{"formula": "(100)-oriented Si0.5Ge0.5 in the 2×1 dimer reconstruction with one chemisorbed Cl at every dimer atom", "case": "surface Cl atom (bonded to Si of the adsorbate; 2.3 Å above the adsorbate-free surface's top heavy atom) beside reacted SiH3(NiPr2) (split into C6H16ClNSi (with Cl from the slab, with no bond to the surface) and H (on Ge)), coverage 0.82 per nm²", "xc": "r2SCAN ΔSCF on r2SCAN+rVV10 geometries", "remark": "its lab check passed, but had no case like this; one random arrangement of the alloy; other products may be lower", "EB(Cl 2p3/2) (adsorbate-free surface E_vac = 0, calibrated to one experimental line) [eV]": 204.47}